Computed values

Task: estimate the B1WC result for substitutional Cs on the K site in KGaH [C2/m, no. 12] (1 out of 24) (remark: doubtful).
Answer: computed widest gap near the Fermi level 0.453 eV and computed gap between filled and empty levels 0.453 eV

Task: estimate the revM11 result for a neutral Zr-on-Ru antisite in ZrRuIrAl [F-43m] (32-atom cell) (remark: doubtful: the moment doesn't fit the electron count, so bands are partly filled on this k-mesh).
Answer: computed widest gap near the Fermi level 1.428 eV, computed gap between filled and empty levels 0.000 eV, net spin moment of the cell 2.5 μB and largest spin moment on one atom 1.186 μB